{"compound": "Ruddlesden-Popper Fe₂La₂BaO₇", "method": "r²SCAN+rVV10", "magnetic moment [Bohr magnetons per atom]": 0.00}
{"compound": "LiMg2Sn", "space_group": "F-43m", "method": "r2SCAN", "magnetic moment [Bohr magnetons per atom]": 0.00}
{"compound": "CoSr₂O₃Cl", "space_group": "I4mm", "method": "HSE06", "magnetic moment [Bohr magnetons per atom]": 0.00}
{"compound": "In₂CdHf₄", "space_group": "Cmmm", "method": "r2SCAN", "magnetic moment [Bohr magnetons per atom]": 0.00}
{"compound": "Cs₄S", "space_group": "P6₃/mmc", "method": "PBE", "magnetic moment [Bohr magnetons per atom]": 0.00}
{"compound": "ReTi₃", "space_group": "Fm3̄m", "method": "r2SCAN", "magnetic moment [Bohr magnetons per atom]": 0.63}
{"compound": "Rb2Au3Tl", "space_group": "Pmma", "method": "PBE", "magnetic moment [Bohr magnetons per atom]": 0.00}
{"compound": "CaBa₂PoO₆", "space_group": "P1", "method": "r²SCANh", "magnetic moment [Bohr magnetons per atom]": 0.00}
{"compound": "RbAuO", "space_group": "Pnma", "method": "r²SCAN+rVV10", "magnetic moment [Bohr magnetons per atom]": 0.00}
{"compound": "ScWO4", "space_group": "P-1", "method": "r²SCANh", "magnetic moment [Bohr magnetons per atom]": 0.00}
{"compound": "Co₃Fe₂Mn", "space_group": "Cmmm", "method": "r2SCAN", "magnetic moment [Bohr magnetons per atom]": 2.33}
{"compound": "BaTiO3", "space_group": "P41", "method": "PBE", "magnetic moment [Bohr magnetons per atom]": 0.00}
{"compound": "LuNaCs₂H₆", "space_group": "Fm3̄m", "method": "PBE", "magnetic moment [Bohr magnetons per atom]": 0.00}
{"compound": "InHgBa", "space_group": "Imm2", "method": "r2SCAN", "magnetic moment [Bohr magnetons per atom]": 0.00}
{"compound": "Ni₃ZnO₄", "space_group": "Pm3̄m", "method": "r2SCAN", "magnetic moment [Bohr magnetons per atom]": 0.00}
{"compound": "AcOBr", "space_group": "P4/nmm", "method": "optB86b-vdW", "magnetic moment [Bohr magnetons per atom]": 0.00}
{"compound": "V₃NbO₆", "space_group": "R32", "method": "r²SCAN+U", "remark": "the magnetic order is undecided", "magnetic moment [Bohr magnetons per atom]": 0.00}
{"compound": "ScTl₂KF₆", "space_group": "I4/m", "method": "r2SCAN", "magnetic moment [Bohr magnetons per atom]": 0.00}
{"compound": "Nb3Co3N", "space_group": "Fd-3m", "method": "PBEsol", "magnetic moment [Bohr magnetons per atom]": 0.14}
{"compound": "KLi4BiI2", "space_group": "R3m", "method": "r²SCAN+rVV10", "magnetic moment [Bohr magnetons per atom]": 0.00}
{"compound": "SnY₂Se₅", "space_group": "C2/m", "method": "r²SCAN+rVV10", "magnetic moment [Bohr magnetons per atom]": 0.00}
{"compound": "SnTlF₃", "space_group": "R3̄", "method": "r²SCAN+rVV10", "magnetic moment [Bohr magnetons per atom]": 0.00}
{"compound": "Hg₃Na₂S₄", "space_group": "P1̄", "method": "r²SCAN+rVV10", "magnetic moment [Bohr magnetons per atom]": 0.00}
{"compound": "CdS₂", "space_group": "Pnnm", "method": "r2SCAN", "magnetic moment [Bohr magnetons per atom]": 0.00}
{"compound": "GaZnSc₆O₂", "space_group": "Fm3̄m", "method": "r2SCAN", "magnetic moment [Bohr magnetons per atom]": 0.00}
{"compound": "Tl₃Li₂NaF₁₂", "space_group": "P3", "method": "r2SCAN", "magnetic moment [Bohr magnetons per atom]": 0.00}
{"compound": "Sr₃AsCl₃", "space_group": "Pm3̄m", "method": "r2SCAN", "magnetic moment [Bohr magnetons per atom]": 0.00}
{"compound": "Mg₃NF₃", "space_group": "Pm3̄m", "method": "r²SCAN+rVV10", "magnetic moment [Bohr magnetons per atom]": 0.00}
{"compound": "Sb₂AsS₂", "space_group": "C2/m", "method": "r²SCAN+D4", "magnetic moment [Bohr magnetons per atom]": 0.00}
{"compound": "KAuTe2", "space_group": "C2/m", "method": "HSEsol", "magnetic moment [Bohr magnetons per atom]": 0.00}
{"compound": "Pd₃MgS₆", "space_group": "C2/m", "method": "rev-vdW-DF2", "magnetic moment [Bohr magnetons per atom]": 0.00}
{"compound": "Mn2RhBe3", "space_group": "P63/mmc", "method": "r2SCAN", "magnetic moment [Bohr magnetons per atom]": 0.00}